Computed values

We ran r2SCAN meta-GGA on Pd7Se4 (P21212) and found that its root-mean-square Fermi velocity is 0.29 ×10⁶ m/s, its logarithmic moment ω_ln of the Eliashberg function is 12 meV, its coupling-weighted RMS phonon energy is 15 meV, its λ⟨ω²⟩ is 84 meV², its λ-weighted median phonon energy is 11 meV and its phonon cutoff energy is 32 meV.
When HgPdLa (P-62m) is calculated with r2SCAN meta-GGA, the root-mean-square Fermi velocity is 0.39 ×10⁶ m/s, the logarithmic moment ω_ln of the Eliashberg function is 8.7 meV, the coupling-weighted RMS phonon energy is 10 meV, the λ⟨ω²⟩ is 54 meV², the λ-weighted median phonon energy is 9.5 meV and the phonon cutoff energy is 17 meV.
We ran r2SCAN meta-GGA on ZnCuRhMg3Y3 (P-6) and found that its root-mean-square Fermi velocity is 0.38 ×10⁶ m/s, its logarithmic moment ω_ln of the Eliashberg function is 12 meV, its coupling-weighted RMS phonon energy is 15 meV, its λ⟨ω²⟩ is 110 meV², its λ-weighted median phonon energy is 13 meV and its phonon cutoff energy is 34 meV.
We ran r2SCAN meta-GGA on WTa (Fd-3m) and found that its root-mean-square Fermi velocity is 0.74 ×10⁶ m/s, its logarithmic moment ω_ln of the Eliashberg function is 15 meV, its coupling-weighted RMS phonon energy is 17 meV, its λ⟨ω²⟩ is 120 meV², its λ-weighted median phonon energy is 18 meV and its phonon cutoff energy is 25 meV.
When AlV2C (R3m) is calculated with r2SCAN meta-GGA, the root-mean-square Fermi velocity is 0.34 ×10⁶ m/s, the logarithmic moment ω_ln of the Eliashberg function is 32 meV, the coupling-weighted RMS phonon energy is 42 meV, the λ⟨ω²⟩ is 680 meV², the λ-weighted median phonon energy is 32 meV and the phonon cutoff energy is 90 meV.
We ran PBEsol with spin–orbit coupling on Nb4AuIn (Cmmm) and found that its root-mean-square Fermi velocity is 0.52 ×10⁶ m/s, its logarithmic moment ω_ln of the Eliashberg function is 17 meV, its coupling-weighted RMS phonon energy is 20 meV, its λ⟨ω²⟩ is 170 meV², its λ-weighted median phonon energy is 19 meV and its phonon cutoff energy is 30 meV.
When Sn3Zr5N (P63/mcm) is calculated with PBEsol with spin–orbit coupling, the root-mean-square Fermi velocity is 0.29 ×10⁶ m/s, the logarithmic moment ω_ln of the Eliashberg function is 17 meV, the coupling-weighted RMS phonon energy is 22 meV, the λ⟨ω²⟩ is 170 meV², the λ-weighted median phonon energy is 15 meV and the phonon cutoff energy is 65 meV.
We ran r2SCAN meta-GGA on Pd2SmGe2 (I4/mmm) and found that its root-mean-square Fermi velocity is 0.70 ×10⁶ m/s, its logarithmic moment ω_ln of the Eliashberg function is 11 meV, its coupling-weighted RMS phonon energy is 14 meV, its λ⟨ω²⟩ is 99 meV², its λ-weighted median phonon energy is 10 meV and its phonon cutoff energy is 32 meV.
When rhombohedral MoB2 is calculated with r2SCAN meta-GGA, the root-mean-square Fermi velocity is 0.67 ×10⁶ m/s, the logarithmic moment ω_ln of the Eliashberg function is 37 meV, the coupling-weighted RMS phonon energy is 48 meV, the λ⟨ω²⟩ is 910 meV², the λ-weighted median phonon energy is 29 meV and the phonon cutoff energy is 120 meV.
We ran r2SCAN meta-GGA on CoYGe2 (Cmcm) and found that its root-mean-square Fermi velocity is 0.59 ×10⁶ m/s, its logarithmic moment ω_ln of the Eliashberg function is 15 meV, its coupling-weighted RMS phonon energy is 18 meV, its λ⟨ω²⟩ is 130 meV², its λ-weighted median phonon energy is 15 meV and its phonon cutoff energy is 40 meV.
We ran r2SCAN meta-GGA on Ti4CN (P21/c) and found that its root-mean-square Fermi velocity is 0.33 ×10⁶ m/s, its logarithmic moment ω_ln of the Eliashberg function is 33 meV, its coupling-weighted RMS phonon energy is 40 meV, its λ⟨ω²⟩ is 560 meV², its λ-weighted median phonon energy is 31 meV and its phonon cutoff energy is 87 meV.
When 1T-CoTe2 is calculated with r2SCAN meta-GGA, the root-mean-square Fermi velocity is 0.62 ×10⁶ m/s, the logarithmic moment ω_ln of the Eliashberg function is 11 meV, the coupling-weighted RMS phonon energy is 15 meV, the λ⟨ω²⟩ is 120 meV², the λ-weighted median phonon energy is 11 meV and the phonon cutoff energy is 30 meV.